Simulation summary

GGA-PBEsol gives 15R-zinc sulfide (-1.5% uniaxial strain along [0001]) a calculated E_g of 2.2 eV. Measurements on unstrained ZnS (zincblende, F-43m) find a band gap of 3.54 eV (300 K, direct).

LDA (VWN) gives simple cubic arsenic a D(E) averaged from about 0.2 eV below to about 0.2 eV above E_F of 0.411 states/eV per atom and a mean carrier speed at the Fermi energy of 16.60 10⁵ m/s.